First-principles data

crystal, space group, case, expt., method, remark, result
orthorhombic NiPdGe2, "Pmn21, no. 31", "(100) surface plane, film thickness 14.3 Å", -, PET-OMat-S (machine-learned potential), -, surface energy 1.1 J/m2
GaAl2As3, Imm2, "(100) surface, 12.1 Å film", -, PET-OMat-S (machine-learned potential), -, surface energy 0.7 J/m2
orthorhombic HZO, "Pmmn, no. 59", "(010) surface plane, film thickness 5.3 Å", -, PET-OMat-S (machine-learned potential), -, surface energy 1.7 J/m2
cubic cuprous oxide, "Pn-3m, no. 224", "(111) surface plane, film thickness 7.3 Å", bulk Cu2O (Pn-3m): band gap = 2.2 eV (0 K), AM05, -, calculated smallest direct gap 0.672 eV
Ga2CS, R3m, "neutral Ga vacancy (3-fold site), 28-atom cell", -, rVV10, doubtful, net spin moment of the cell 1.006 μB
LuLaTe6, -, "neutral La vacancy in a sheet, 32-atom cell", -, DFT (PBE), doubtful, work function 4.9 eV
Pb5Se3Te2, C2/m, -, -, MACE-MPA-0 (machine-learned potential), -, energy of formation -0.5 eV/atom
tetragonal SbVO4, "I-4m2, no. 119", "(100) surface plane, film thickness 3.9 Å", -, DFT (PBE), -, electron affinity 4.3 eV
rock salt barium oxide, -, -, "a = 5.523 Å (face-centred cubic), density = 5.992 g/cm³", DFT (PBEsol), -, lattice constant a 5.489 Å; density 6.158 g/cm³; mean distance to the nearest neighbour 2.745 Å; mean distance from O to its 6 nearest neighbours 2.745 Å
MgPb2SSe2, P-3m1, "neutral S vacancy, 24-atom cell", -, r2SCAN meta-GGA, -, mean outward shift of the defect site's first shell of neighbours -0.080 Å; largest shift of a host atom 0.080 Å
monoclinic Pb4S2SeTe, "C2/m, no. 12", "(100) surface plane, film thickness 7.0 Å", -, DFT (PBE), doubtful: it includes the strain energy of another functional's geometry, surface energy 0.5 J/m2
monoclinic Pd2Pt3, "C2/m, no. 12", "(001) surface plane, film thickness 13.1 Å", -, DFT (PBEsol), -, surface energy 2.0 J/m2